First-principles data

According to r²SCAN+D3(BJ), Sc2Si2O7 in P21/m has a formation energy of -3.4 eV/atom.